Compound & Symmetry & Method & Result \\
\hline
triclinic NiV$_{2}$F$_{12}$ & P$\bar{1}$, no. 2 & r²SCAN+U+rVV10 & mean Bader basin volume (Ni) 8.5 Å³; mean Bader basin volume (V) 5.7 Å³; mean Bader basin volume (F) 13.1 Å³ \\
triclinic BaGeO$_{3}$ & P$\bar{1}$, no. 2 & r²SCAN & nearest neighbours (Ge–O) 1.71 Å; nearest neighbours (Ba–O) 2.54 Å \\